Calculated properties

Formula; Symmetry; System; Functional; Calculated smallest valence-to-conduction band gap at the same k-point [eV]; experiment
Au2BeF4; I-42m; -; HSE06; 0.868; -
6H-ZnS; P63mc; -; optB88-vdW; 2.017; band gap = 3.84 eV (6H)
C20H10N2; P-1; external pressure of 4 GPa; RS-DDH; 1.707; -
ordered Ga0.2Al0.8N; I4/m; -4.5% axial strain along [100] at fixed cross-section; DD-r²SCANH; 6.425; -